First-principles data

DFT-r2SCAN run on Ba2AuO2Br (11-20) (R-3m, rhombohedral), film thickness 8.6 Å finished: surface formation energy = 0.51 J m-2
DFT-r2SCAN run on Ti2AlO5 (001) (Cmcm, orthorhombic), film thickness 9.7 Å finished: surface formation energy = 1.60 J m-2
r2SCAN+SOC run on HfTa2Nb2 (R-3m), (10-10) surface, 10.9 Å film (remark: doubtful: it includes the strain energy of another functional's geometry) finished: surface formation energy = 2.50 J m-2
DFT-PBEsol run on AgCuIn2Bi2 (110) (F222, orthorhombic), film thickness 7.2 Å finished: surface formation energy = 0.54 J m-2
DFT-PBEsol run on Ba8Au2P (100) (C2/m, monoclinic), film thickness 13.2 Å finished: surface formation energy = 0.26 J m-2
MACE-MPA-0 (machine-learned potential) run on YbZnPb (10-10) (P63mc, hexagonal), film thickness 12.2 Å finished: surface formation energy = 0.83 J m-2
DFT-PBEsol run on Ta5Nb3 (110) (P4/mmm, tetragonal), film thickness 11.6 Å finished: surface formation energy = 2.47 J m-2
r2SCAN+rVV10 run on AcScTeO6 (11-20) (P312, trigonal), film thickness 10.7 Å finished: surface formation energy = 1.46 J m-2
HISS run on Sc4SbBi3 (110) (P2/c, monoclinic), film thickness 10.6 Å (remark: doubtful: it includes the strain energy of another functional's geometry) finished: surface formation energy = 0.80 J m-2
DFT-r2SCAN run on RuCoPbO6 (11-20) (P312, trigonal), film thickness 5.0 Å finished: surface formation energy = 0.69 J m-2
DFT-HSE06 run on Ta4Rh (110) (I4/m, tetragonal), film thickness 15.1 Å (remark: doubtful: it includes the strain energy of another functional's geometry) finished: surface formation energy = 3.60 J m-2
WC run on Mg2YAu2 (I4/mmm), (100) surface, 8.1 Å film (remark: doubtful: it includes the strain energy of another functional's geometry) finished: surface formation energy = 1.20 J m-2
optB86b-vdW run on CdHgZnSe3 (Cm), (010) surface, 8.4 Å film (remark: doubtful: it includes the strain energy of another functional's geometry) finished: surface formation energy = 0.38 J m-2
DFT-r2SCAN run on Rh5CuAl4 (110) (P4/mmm, tetragonal), film thickness 4.2 Å finished: surface formation energy = 2.18 J m-2
SCAN+rVV10 run on CrAsTe (100) (Pca21, orthorhombic), film thickness 12.6 Å (remark: doubtful: it includes the strain energy of another functional's geometry) finished: surface formation energy = 0.88 J m-2
rev-vdW-DF2 run on Ti2Mo2Ru (110) (I4/mmm, tetragonal), film thickness 6.5 Å (remark: doubtful: it includes the strain energy of another functional's geometry) finished: surface formation energy = 2.86 J m-2
DFT-HSE06 run on RuAl6Si2 (10-10) (P-62m, hexagonal), film thickness 17.5 Å (remark: doubtful: it includes the strain energy of another functional's geometry) finished: surface formation energy = 0.84 J m-2
EAM (force field) run on MoFe2Pt3 (110) (P4/mmm, tetragonal), film thickness 3.8 Å finished: surface formation energy = 2.55 J m-2
DFT-PBEsol run on Ag2TeI4 (100) (I4/m, tetragonal), film thickness 16.0 Å finished: surface formation energy = 0.22 J m-2
r2SCAN+SOC run on Ta3W2Mo3 (010) (Immm, orthorhombic), film thickness 9.0 Å (remark: doubtful: it includes the strain energy of another functional's geometry) finished: surface formation energy = 3.09 J m-2
PET-OMAD-S (machine-learned potential) run on Ti5Si (100) (Cmmm, orthorhombic), film thickness 9.8 Å finished: surface formation energy = 1.75 J m-2
DFT-PBEsol run on Mo4Rh5Zn (101) (P4/mmm, tetragonal), film thickness 10.8 Å finished: surface formation energy = 2.98 J m-2
EAM (force field) run on Ag4Cu (101) (P4/nmm, tetragonal), film thickness 11.3 Å finished: surface formation energy = 1.04 J m-2
SevenNet-l3i5 (machine-learned potential) run on Fe5CoNi4 (101) (P4/m, tetragonal), film thickness 8.9 Å finished: surface formation energy = 2.35 J m-2